* AlPO4 in C2, temperature: 1200: PET-MAD corrected by r2SCAN mean linear thermal expansion from 300 K to 1200 K in dynamics under a potential corrected by DFT -2.9 10⁻⁶/K, largest less least expansion among the cell's axes, from 300 K to 1200 K, in dynamics under a potential corrected by DFT 3.1 10⁻⁶/K, size of the mean linear thermal expansion from 300 to 1200 K 2.9 10⁻⁶/K
* Zn4V2Ti3B10 in R3m: GGA-PBE density 5.34 g/cm³, cohesive energy 5.57 eV/atom, states at Fermi level 0.29 per eV per atom
* Be2NF in R-3m: AFQMC on cohesion (with the RPA's size correction) cohesive energy by AFQMC 5.22 eV per atom, share of the cohesive energy that comes from correlation 26 %
* PbGeF8 in C2/m: HSE06 hybrid DFT computed least direct gap 4.79 eV
* strontium diazide (Sr(N3)2) in Fddd: the RPA on formation and cohesion (on r2SCAN's orbitals) formation energy by the RPA -0.03 eV per atom, cohesive energy by the RPA 4.33 eV per atom [observed: formation enthalpy 1.7 kcal/mol]
* AgBa in Pnma: r2SCAN meta-GGA net magnetic moment 0.00 μB per atom
* AlGdCsCl7 in R-3: r2SCAN meta-GGA net magnetic moment 0.00 μB per atom
* VMn7O12 in F-43m: r2SCAN meta-GGA volume 10.8 Å³ per atom
* rubidium tetrathiotungstate (Rb2WS4) in Ama2: r2SCAN+rVV10 computed band gap 2.35 eV
* cubic cesium sodium iron chloride: r2SCAN+U+rVV10 density 3.43 g/cm³
* cubic perovskite HgCsF3 in Pm-3m: GGA-PBE formation energy -1.98 eV per atom
* CoKO2 in P4/nmm: r2SCAN meta-GGA density 3.81 g/cm³, energy above competing phases 17 meV/atom, cohesive energy 4.28 eV/atom [observed: density 3.65 g/cm³ (tetragonal, powder, directly measured, not X-ray density)]
* MoRuSr3O7 in I4mm: r2SCAN meta-GGA (remark: the magnetic order is undecided) largest atomic moment 0.87 μB, magnetisation 0.19 T, size of the spin polarisation at Fermi level 1 %, lead of parallel spins over the best other order 0.0 meV per magnetic atom
* PbZrF8 in P422: r2SCAN meta-GGA net magnetic moment 0.00 μB per atom
* OsSc4Cl5 in C2/m: r2SCAN meta-GGA density 3.90 g/cm³, energy above competing phases 111 meV/atom, cohesive energy 4.80 eV/atom, states at Fermi level 0.41 per eV per atom
* NbNaSe2 in P6_3/mmc: r2SCAN+rVV10 density 5.65 g/cm³, energy above competing phases 12 meV/atom, cohesive energy 4.52 eV/atom
* OsYbB2 in Pnma: r2SCAN meta-GGA density 13.32 g/cm³, energy above competing phases -30 meV/atom, cohesive energy 6.19 eV/atom, states at Fermi level 0.20 per eV per atom
* Sr2NbMoO6 in I4/m: r2SCAN+rVV10 largest atomic moment 1.36 μB, magnetisation 0.00 T
* PtK2As2 in Cmmm: optB86b-vdW computed band gap 0.00 eV
* BiHgBaK in F-43m: HSE06 hybrid DFT computed least direct gap 1.31 eV, density 6.46 g/cm³
* Cu2TiZr in P4mm: r2SCAN meta-GGA net magnetic moment 0.00 μB per atom
* K3BeH5 in P63mc: DD-RSH-CAM computed excess of the least direct gap over the band gap by DD-RSH-CAM 0.00 eV
* Pb2CuB2O6 in C2/m: r2SCAN+rVV10 largest atomic moment 0.63 μB, magnetisation 0.00 T, lead of parallel spins over the best other order -63 meV per magnetic atom
* Mo2KO6 in P4/m: r2SCAN meta-GGA (remark: the magnetic order is undecided) largest atomic moment 0.15 μB, magnetisation 0.03 T, size of the spin polarisation at Fermi level 23 %